Calculations on a (100)-oriented ordered Zr₀.₅Ti₀.₅O₂ surface [I-4m2] (5.9 Å film) with PBE yield an electron affinity of 4.05 eV.

Calculations on the (11-20) surface of InGaZnO4 [R3m] (4.9 Å film) with r2SCAN+D3(BJ) (remark: doubtful: the cells may differ in a second way, such as a distortion that only some of them made, so their differences needn't come from the stated change) yield an electron affinity of 4.37 eV.